compound	space group	functional	result
Ru₂LaGeN	Cmcm	r2SCAN	volume per atom 16 A^3/atom
(011̄2)-oriented Sc₅C surface	R3̄m	r2SCAN	E_surf 1.4 J/m2